First-principles data

Ba2HgO3 (space group P-6m2) by r2SCAN -> electronic permittivity 3.83
sodium metaantimonite (space group C2/c) by r2SCAN -> electronic permittivity 4.08, lowest optical vibration at Γ 59 cm⁻¹, highest vibration at Γ, with the longitudinal shift 661 cm⁻¹, lowest polar vibration 59 cm⁻¹, static birefringence 2.27
ordered Cs0.5K0.5TaS3 (space group P1) by r2SCAN -> electronic permittivity 4.72, lowest optical vibration 27 cm⁻¹, highest vibration at Γ, with the longitudinal shift 485 cm⁻¹, frequency of K in step with its own copies 72 cm⁻¹
CdF6Pb2 (space group P-3m1) by r2SCAN -> electronic permittivity 3.06, lowest optical vibration at Γ 46 cm⁻¹, highest vibration at Γ, with the longitudinal shift 391 cm⁻¹, mean frequency of the polar vibrations 129 cm⁻¹
lanthanum oxide bromide (space group P4/nmm) by r2SCAN -> electronic permittivity 4.41
K2CuBi (space group Cmcm) by r2SCAN -> electronic permittivity 7.00
copper vanadium selenide (space group Pmn21) by r2SCAN -> electronic permittivity 10.19, lowest optical vibration at Γ 38 cm⁻¹, highest vibration at Γ, with the longitudinal shift 371 cm⁻¹
dipotassium hexafluorozirconate (space group C2/c) by r2SCAN -> electronic permittivity 2.25, lowest optical vibration 61 cm⁻¹, highest vibration at Γ, with the longitudinal shift 565 cm⁻¹, largest principal refractive index 1.52, largest principal Born charge of Zr 4.88 e
O13Rb2W4 (space group Cmm2) by r2SCAN -> electronic permittivity 4.50, lowest optical vibration at Γ 22 cm⁻¹, highest vibration at Γ, with the longitudinal shift 988 cm⁻¹, mean frequency of the polar vibrations 26 cm⁻¹
CdNa6Te4 (space group P63mc) by r2SCAN -> electronic permittivity 4.61
magnesium wolframate (space group I41/a) by r2SCAN -> electronic permittivity 3.99, lowest optical vibration at Γ 85 cm⁻¹, highest vibration at Γ, with the longitudinal shift 905 cm⁻¹, mean frequency of the polar vibrations 171 cm⁻¹
silver bismuth sulphide (space group C2/m) by r2SCAN -> electronic permittivity 12.81, lowest optical vibration at Γ 16 cm⁻¹, highest vibration at Γ, with the longitudinal shift 271 cm⁻¹, mean frequency of the polar vibrations 30 cm⁻¹
barium zirconium trisulfide (space group I4/mcm) by r2SCAN -> electronic permittivity 8.39
AsCs8F21Hf4 (space group P3m1) by r2SCAN -> electronic permittivity 2.69, lowest optical vibration 26 cm⁻¹, highest vibration at Γ, with the longitudinal shift 579 cm⁻¹, largest principal refractive index 1.78, largest principal Born charge of Hf 9.95 e
BeBr2ClK (space group C2/m) by r2SCAN -> electronic permittivity 2.69
NaZn4As3 (space group R-3m) by r2SCAN -> electronic permittivity 12.05, lowest optical vibration at Γ 37 cm⁻¹, highest vibration at Γ, with the longitudinal shift 255 cm⁻¹
sodium lanthanum oxide (space group I41/amd) by r2SCAN -> electronic permittivity 3.64, lowest optical vibration 79 cm⁻¹, top vibration frequency 555 cm⁻¹
tetragonal caesium azide by r2SCAN -> electronic permittivity 2.54, lowest optical vibration at Γ 46 cm⁻¹, highest vibration at Γ, with the longitudinal shift 2143 cm⁻¹
beta-tellurium(I) iodide by r2SCAN -> electronic permittivity 10.74 [measured: TeI (α, P-1): electronic permittivity 12]
ScAl3O6 (space group P1) by r2SCAN -> electronic permittivity 2.68, lowest optical vibration at Γ 143 cm⁻¹, highest vibration at Γ, with the longitudinal shift 1013 cm⁻¹
BBrH4Li2 (space group Pna21) by r2SCAN -> electronic permittivity 2.59, lowest optical vibration at Γ 47 cm⁻¹, highest vibration at Γ, with the longitudinal shift 2475 cm⁻¹
BaSiN2 (space group Cmce) by r2SCAN -> electronic permittivity 4.90, lowest optical vibration at Γ 78 cm⁻¹, highest vibration at Γ, with the longitudinal shift 1077 cm⁻¹, mean frequency of the polar vibrations 166 cm⁻¹
Rb2S4Zr (space group Pbca) by r2SCAN -> electronic permittivity 4.41
C4N4PdRb2 (space group P-1) by HSE06 -> electronic permittivity 2.09, lowest optical vibration at Γ 40 cm⁻¹, highest vibration at Γ, with the longitudinal shift 2260 cm⁻¹
Ba2NCl (space group R-3m) by r2SCAN -> electronic permittivity 4.73
trisodium orthoborate (space group Cmc21) by r2SCAN -> electronic permittivity 2.35, lowest optical vibration 101 cm⁻¹, highest vibration at Γ, with the longitudinal shift 1345 cm⁻¹, polar coupling factor 1/ε∞ − 1/ε0 0.281
NaZr2H3O3 (space group R3m) by r2SCAN -> electronic permittivity 4.67
zinc tungsten oxide (space group P2/c) by HSE06 -> electronic permittivity 4.44, lowest optical vibration at Γ 84 cm⁻¹, highest vibration at Γ, with the longitudinal shift 927 cm⁻¹
Ag2IF·H2O (space group P21) by r2SCAN -> electronic permittivity 4.56
Cl3LiRb2 (space group P4/nmm) by r2SCAN -> electronic permittivity 2.49
calcium dibromide (space group Pnma) by r2SCAN -> electronic permittivity 3.60, lowest optical vibration 50 cm⁻¹, top vibration frequency 236 cm⁻¹
Cs2Te2S (space group P21) by r2SCAN -> electronic permittivity 5.64